## orthorhombic Gd3ScO6 (space group Cmc21), at T = 600 K
r2SCAN meta-GGA results
median MFP of heat-carrying phonons: 23 nm
median group speed of heat-conducting phonon modes: 2.7 km s⁻¹
median relaxation time τ of the heat carriers: 7.1 ps

## tetragonal Al2GeSe (space group I-42d)
r2SCAN meta-GGA results
Kurtz–Perry effective second-harmonic generation coefficient dKP: 41.2 pm/V
largest second-harmonic generation d coefficient for all-parallel polarisations: 56.3 pm/V
Miller's delta: 0.074 pm/V

## LiPdAlF6 (space group P-31c)
r2SCAN meta-GGA results
highest phonon frequency ω_max: 699 cm-1
arithmetic mean of the phonon frequencies: 329 cm-1
Debye temperature from the first moment of the phonon density of states: 632 K
largest gap in the phonon spectrum: 32 cm-1
zero-point vibrational energy (ZPVE): 61.2 meV atom⁻¹
specific heat cv at 298 K: 0.702 J/(g K)

## cubic NbIrSn (space group F-43m), at T = 300 K
r2SCAN meta-GGA results
frequency at which the normalised accumulated lattice thermal conductivity reaches 50%: 69 cm-1
frequency at which the normalised accumulated lattice thermal conductivity reaches 90%: 166 cm-1